{"compound": "a single Cu adatom at an A step (with a square microfacet) of Cu(111)", "method": "PBEsol", "energy at the step's foot relative to the terrace [eV]": -0.658}